Q: What does RPBE//r2SCAN+rVV10 give for the reaction O-H* + Ta(NMe2)5 → O-Ta(NMe2)4* + HNMe2 (first ligand exchange) on hydroxylated ZrO2 (monoclinic) (001), 7.5 bridging OH/nm^2 (1.07 nm² simulation cell) (remark: not checked against measurements)?
A: The reactant adsorption energy (negative if bound) is 0.98 eV, the reaction energy from separated reactants to separated products is 0.38 eV, the reaction energy from separated reactants to separated products, best site found is 1.30 eV, the reaction energy from separated reactants to adsorbed products, before desorption is 0.83 eV and the desorption energy of the gaseous product is -0.44 eV.

Q: What does PBEsol give for the band of the bend of CH bonded to two C and Hf (the 6th highest in wavenumber of 6 such; 6 modes per cell) at the reacting site after the step O-H* + HfCp2Cl2 → O-Hf(C5H5)2Cl* + HCl on α-cristobalite SiO2(101) with 4.9 single silanols per nm² (1.6 nm² cell) (remark: not checked against measurements; the product may have lower forms; rough, from few k-points)?
A: The in-plane IR intensity per cell (x + y) is 400 km/mol.

Q: What does r2SCAN-D4//ωB97X-D3(BJ) give for the exchange reaction WH(O)2Cl(g) + BH3(g) → WH2(O)2(g) + BH2Cl(g) (remark: not checked against measurements)?
A: The 298 K reaction enthalpy is 56.9 kJ mol⁻¹.

Task: estimate the LAK on r2SCAN geometries result for an O atom (bonded to 1 In, 1 Ga and 2 Zn at 1.92 to 2.25 Å) in amorphous multicomponent oxide with In, Ga and Zn cations in a mole ratio of 1:3:6 (quenched structure 6, no defects) (remark: such values missed their lab check; a learned potential made the glass; the sign means little, as η is near 1).
Answer: ¹⁷O quadrupole coupling constant (C_Q) 2.30 MHz

Q: What does PBEsol give for Mg/Hf co-substituted wurtzite-type AlN with cation fractions x_Mg = 25% and x_Hf = 25% and the dopants segregated into completely filled [0001] columns (σ = 0, Al24Mg12Hf12N48 cell, uniform +P → layered hexagonal → −P switching) (remark: not checked against measurements)?
A: The transition-state energy for polarization switching, relative to the initial polar state is 30.3 meV per formula unit, the energy of the switched state relative to the initial state, with the dopant sites unchanged is -1.5 meV per formula unit and the spontaneous polarization Ps (half the switched charge along c) is 89.8 μC/cm².

Task: estimate the rev-vdW-DF2 result for atomic H adsorbed on Ni-terminated δ-Ni2Si(100) (axes b < a < c) precovered with 8.6 SiCl per nm² (1.05 nm² cell) (remark: an adsorbed state may be short-lived; the layer has a lower arrangement that the search missed).
Answer: net Bader charge of the adsorbate -0.34 e, adsorption-induced work function change -0.03 eV and highest-frequency harmonic mode of the adsorbate 1597 cm⁻¹

Task: estimate the DD-r2SCAN result for a B-site vacancy in h-BN (spin magnetic moments of 1 and 0 μB in charge states -2 and -3, respectively, metastable in charge state -3) (remark: an unsure charge correction).
Answer: ΔQ in the one-dimensional configuration coordinate diagram (-2/-3) 1.94 amu^½ Å and maximum atomic displacement between charge states -2 and -3 0.32 Å

Q: What does DD-PBE0 on HSE06 geometries give for Mg on the Ga site next to S on the O site in monoclinic Ga2O3 (charge 0, spin 1/2, on the O site with 3 Ga at a mean 1.91 Å and the Ga site with 6 O at a mean 2.00 Å, about C1 symmetry, nucleus: Ga with 4 O at 1.82 to 1.88 Å, 2.89 Å from the atom with the most spin) (remark: this charge is never the stable one; the isotropic part lacks core polarization)?
A: The ⁶⁹Ga isotropic hyperfine coupling is -36.7 MHz and the anisotropic part (A∥ − a_iso)/2 of the ⁶⁹Ga hyperfine interaction is -0.95 MHz.

Task: estimate the HSE06 result for Sc on the Hf site next to W on the Hf site in ordered Hf0.5Zr0.5O2 [Pc] (alloy with ordered site occupancies, energetically preferred defect structure taken separately for each charge) (remark: the supercell may bias an open shell's anisotropy; not checked against measurements).
Answer: hydrostatic strain-induced shift in formation energy for charge state q = -1 at ΔV/V = -1.5%, with EF at the valence band maximum -39 meV, hydrostatic strain-induced shift in formation energy for charge state q = -1 at ΔV/V = +1.5%, with EF at the valence band maximum 40 meV, change in defect formation energy at -2% biaxial strain in the (001) plane for charge state -1, with the Fermi level at the VBM -120 meV, change in defect formation energy at +2% biaxial strain in the (001) plane for charge state -1, with the Fermi level at the VBM 83 meV, change in defect formation energy at -1% strain under uniaxial stress along [100], charge state -1, Fermi level at the VBM -48 meV and change in defect formation energy at +1% strain under uniaxial stress along [100], charge state -1, Fermi level at the VBM 41 meV

Q: What does HSE06 + one-dimensional multiphonon theory give for Ga on As's site next to interstitial H in zinc-blende GaAs [F-43m] (net spin 0 μB at charge +1 and 1 μB at charge 0) (remark: the spin is unsure; near or past the s-wave limit, so it only shows fast capture; such values missed their lab check badly, and real capture can be far faster)?
A: The direct non-radiative multiphonon capture cross-section for holes at 300 K, defect initially in charge state 0 is 1.9e-13 cm², the direct non-radiative multiphonon capture cross-section for holes at 150 K, defect initially in charge state 0 is 3.4e-13 cm², the direct non-radiative multiphonon capture cross-section for holes at 450 K, defect initially in charge state 0 is 1.3e-13 cm², the Cp (300 K, direct multiphonon capture, defect charge q = 0 before capture) is 2.8e-06 cm³/s and the Ea of the hole-capture cross-section σp(T) around 300 K (initial charge state q = 0) is -0.02 eV.

Q: What does HSE06 give for O on the N site next to H in an interstitial position in α-GaN (spin magnetic moments of 1 and 0 μB in charge states +1 and 0, respectively, metastable in charge state +1) (remark: one charge is never the lowest (negative U); the pair isn't bound at some charges)?
A: The (+1/0) donor level above the valence band is 1.14 eV and the (+1/0) donor level below the conduction band is 2.07 eV.

Task: estimate the PBE0-D3(BJ) on r2SCAN+rVV10 geometries result for the reaction Ge-Se + NH3 → Ge-NH2 + H-Se of one molecule with one Ge-Se bond in GeSe2 glass (at one 2.4 Å bond picked for a low product, with the attacked Ge bonded to 4 Se, and the leaving Se to 1 Se and 1 Ge at an angle of 108° to the bond) (remark: not checked against measurements; a learned potential made the glass).
Answer: reactant complex energy with respect to the isolated molecule and the empty glass 0.44 eV

Task: estimate the r2SCAN+rVV10 result for diffusion of the interstitial N in bulk tetragonal MoSi2 (remark: the same calculation in r2SCAN missed its lab check).
Answer: activation energy for migration 1.03 eV

Task: estimate the RPBE//r2SCAN+rVV10 result for the ligand transfer F* + SOCl2 → Cl* + SOFCl, which hands Cl to a top In atom (originally bonded to 3 O and 3 F) on bixbyite-structure In2O3(111) fluorinated to 3.4 F per nm² (in-plane supercell area: 1.78 nm2) (remark: r2SCAN+rVV10 missed its lab check on barriers; a higher saddle may lie on the way; the barrier may be largely the molecule's release from another site; the reagent may bind far more strongly at the surface's O).
Answer: activation energy Ea, referenced to the adsorbed state 1.15 eV

Task: estimate the transition-state theory on RPBE with r2SCAN+rVV10's prefactor result for a single Bi adatom at a densely packed step edge of Pt(100) (remark: the same calculation in r2SCAN+rVV10 missed its lab check on barriers).
Answer: hop frequency per pathway on the terrace at 25 °C 0.00026 s⁻¹, hop frequency per pathway on the terrace at 100 °C 0.40 s⁻¹, hop frequency per pathway on the terrace at 250 °C 1700 s⁻¹ and hop frequency per pathway on the terrace at 400 °C 170000 s⁻¹

Task: estimate the ωB97M-V/C-PCM//B3LYP-D4 result for acid hydrolysis of the Zr–O bond in the ZrO2 cluster model Zr(OH)3-OZr(OH)3 by aqueous H3O⁺ (no further explicit waters, etchant at 1 mol/L, hydrolysis) (remark: this method missed its lab check; the change with temperature is unreliable; the metal has fewer neighbors than in many solids, so may react far more easily than its film; the metal may hold too few waters; with so few waters the barrier may be far off; ωB97M-V's barriers on metals are below measured ones; forms with a further bridge, which can be much lower, were left out).
Answer: decadic logarithm of the Eyring–Polanyi rate per bond in s⁻¹ at 80 °C with etchant at 1 mol dm⁻³ -1.8 and decadic logarithm of the Eyring–Polanyi rate per bond in s⁻¹ at 160 °C with etchant at 1 mol dm⁻³ 0.8

Task: estimate the r2SCAN+rVV10 result for a wurtzite-phase Al0.67Sc0.33N(0001) layer between two molybdenum (110) contacts held at the same potential (8 cation planes thick, ordered alloy with zigzag chains of the rarer cation, bcc Mo strained to fit the film, abrupt single-domain model, with Ta in place of the metal of the electrode's first plane at its top interface, polarized away from the top interface, planes counted from the interface that the polarization points away from) (remark: not checked against measurements).
Answer: avg. cation Bader charge, cation plane no. 1 2.18 e, avg. cation Bader charge, cation plane no. 2 2.22 e, avg. cation Bader charge, cation plane no. 3 2.23 e, avg. cation Bader charge, cation plane no. 4 2.22 e, avg. cation Bader charge, cation plane no. 5 2.23 e and avg. cation Bader charge, cation plane no. 6 2.22 e

Q: What does rev-vdW-DF2 give for gaseous Cu(C7H11N2)(C6H12) (C7H11N2 has SMILES CC([NH-])=CC1=NCCC1, C6H12 has SMILES C=CC(C)(C)C) (from the P212121 crystal, 4 f.u. per primitive cell)?
A: The lowest harmonic frequency ω_min is 33 cm⁻¹.

Task: estimate the PBEsol on HSE06 geometries result for S on the Si site in zinc-blende Si0.5Ge0.5 [F-43m] (an ordered alloy, charge +1, spin 1/2, about Td symmetry, nucleus: Si with 4 Ge at 2.40 to 2.41 Å, 5.97 Å from the atom with the most spin, mean of 12 alike).
Answer: ∫(ρ↑ − ρ↓) dV over the atom's Voronoi cell 0.008 electrons

Task: estimate the harmonic transition-state theory on rev-vdW-DF2 result for the reaction RuCp2* → Ru(Cp)* + (Cp)* on Ru(10-15) precovered with 8.9 O per nm² (periodic surface cell of 1.69 square nanometres) (remark: this method missed its lab check on clean surfaces' barriers; the layer rearranges into a higher form than its reference, and a lower one may exist; an adsorbate's ring lies on the surface, and has nearly left its metal; the layer has a lower arrangement that the search missed; the search may have missed a lower arrangement of the layer; may be too fast, as any rise to the separated fragments isn't counted).
Answer: log10 of the forward rate constant in s⁻¹ at 200 °C 9.1, log10 of the forward rate constant in s⁻¹ at 300 °C 9.9 and log10 of the forward rate constant in s⁻¹ at 400 °C 10.5

Task: estimate the r2SCAN+rVV10 result for polar orthorhombic HfO2 (space group Pca2_1) with 3.12% of the cations replaced by Mg and 6.25% by Nb (zero external stress, single Hf29Nb2MgO64 SQS cell, concerted ferroelectric switching via tetragonal geometry) (remark: not checked against measurements).
Answer: transition-state energy for polarization switching, relative to the initial polar state 71.1 meV per formula unit, energy of the switched state relative to the initial state, with the dopant sites unchanged -1.0 meV per formula unit and spontaneous polarization Ps (half the switched charge along c) 54.0 μC/cm²

Task: estimate the RPBE//rev-vdW-DF2 result for adsorbed SiH2I2 on Si-terminated Mo3Si(110) carrying 5.9 pre-adsorbed I per nm² (periodic surface cell of 1.35 square nanometres) (remark: the same calculation in rev-vdW-DF2 missed its lab check on clean surfaces; an adsorbed state may be short-lived; it may split as it lands; it binds differently on the clean surface).
Answer: E_ads − E_ads(clean surface), positive if weaker 1.12 eV

Task: estimate the r2SCAN result for an O atom (neighbours Zn at 1.91 Å (which has 4 O), Zn at 1.96 Å (4 O), In at 2.07 Å (4 O); 4.51 Å from the defect) at an O vacancy holding one H (charge 0; as H on metal; the missing O was bonded to 2 In and 2 Zn; nearest metals In at 2.0 Å, Zn at 2.1 Å, Zn at 2.3 Å, In at 2.6 Å and Zn at 2.7 Å) in amorphous indium-zinc oxide (1:3 In:Zn) (remark: not checked against measurements; a learned potential made the glass; it may ionize in a larger cell; this form is never the stable one in HSE06).
Answer: ¹⁷O isotropic hyperfine coupling constant -50.3 MHz, oxygen-17 principal hyperfine parameter A of smallest magnitude -39.1 MHz, intermediate-magnitude principal value of the ¹⁷O hyperfine tensor -39.4 MHz and largest-magnitude principal component of the oxygen-17 hyperfine interaction -72.5 MHz

Task: estimate the r2SCAN+rVV10 result for a gain peak (mostly the antisymmetric C-H stretch of CH3 bonded to N; the highest in wavenumber of 3 such) in the infrared difference spectrum (after less before, reacting groups only, field normal to the surface, 20 cm-1 line width) of the step N-H* + Hf(NMe2)4 → N-Hf(NMe2)3* + HNMe2 on (10-10) face of AlN whose topmost Al atoms each carry one NH2 and whose topmost N atoms each carry one H (slab model with a cell area of 0.9 nm²) (remark: noisy force constants; the product may have lower forms).
Answer: harmonic frequency ω 3055 cm⁻¹